First-principles data

| formula | space group | functional | calculated band gap [eV] |
|---|---|---|---|
| triclinic Zn7Ge(SH)8Cl8 | P1 | HSE | 4.2 |
| rhombohedral potassium sodium tin oxide (K7NaSn8O12) | R32 | HSE | 1.9 |
| monoclinic Ba24Th7PaSbS55 | Cm | r2SCAN+rVV10 | 0.9 |
| tetragonal Ni-Pd-Pt compound NiPd2Pt2 | I4/mmm | r²SCAN | 0.0 |
| orthorhombic lithium copper iodide (Li2CuI3) | Cmc2_1 | HSE | 4.1 |
| tetragonal Tl2Ba3Mo3Re2O20 | I4_1/a | HSE | 3.8 |
| tetragonal MgBeSi2P4 | I-4 | HSE06 with spin-orbit coupling | 1.9 |
| orthorhombic B15PN16 | Cmc2_1 | HSE06+D3 | 4.0 |
| rhombohedral K3H(CO3) | R-3c | HSE | 5.7 |
| PbSn(PO4)2 | P21/c | HSE | 5.8 |
| monoclinic palladium hafnium oxide (PdHf7O16) | C2/c | HSE | 3.4 |
| Ba2LaFe3O8 | P4/mmm | r2SCAN+U | 1.3 |
| orthorhombic CaBiMgO2(AsO4) | Pnma | PBE0 | 5.4 |
| rhombohedral Th3As3Te | R3c | r²SCAN | 0.0 |
| wolframite-type ScTaO4 | P2/c | evGW0 | 6.7 |
| Ba2SrAs2S6 | Cc | HSE | 3.0 |
| PdZr2S4 | C2/m | HSE06 with spin-orbit coupling | 1.0 |
| Mg2AlGe2P5 | I-4 | HSE | 2.1 |
| Ti4WO11 | P21/m | DD-r2SCANH with spin-orbit coupling | 3.2 |
| trigonal NbSCl | P-3m1 | HSE06+D3 | 0.7 |
| monoclinic (COS)(CO2)5 | P2_1 | HSE | 6.3 |
| CsZr2V3O12 | P213 | HSE | 4.6 |
| AgAlSi3O8 | P-1 | HSE | 4.9 |
| Cs4MgCl6 | R-3c | r2SCAN+rVV10 | 5.2 |